First-principles data

## Al₄HfZrC₅ (aluminum hafnium zirconium carbide) (R3m), +1.2% (0001) biaxial strain
PBEsol results
strain normal to the (0001) plane: -0.528 %

## TiS2 (P-3m1), +3% biaxial strain in the (0001) plane
PBE+D3(BJ) results
strain normal to the (0001) plane: -1.143 %

## NbWS₃Se (P3m1), +2.4% (0001) biaxial strain
PBE+D3(BJ) results
strain normal to the (0001) plane: -0.732 %

## hexagonal La2O3 (P-3m1), +3% biaxial strain in the (0001) plane
PBEsol results
strain normal to the (0001) plane: -3.965 %